Computed values

| Crystal | Space group | Case | Functional | Computed band gap [eV] |
|---|---|---|---|---|
| Rb$_{5}$LiSOTe | P4mm, No. 99 | - | DFT (r2SCAN) | 1.73 |
| CdSiSb$_{2}$ | I$\bar{4}$2d, No. 122 | - | hybrid DFT (HSE06) | 0.82 |
| Zn$_{2}$CdAl$_{2}$Se$_{6}$ | P1, No. 1 | - | hybrid DFT (HSE06) | 2.64 |
| YScInN3 | P3m1 | -0.75% biaxial strain in the (10-10) plane | hybrid DFT (HSE06) | 2.19 |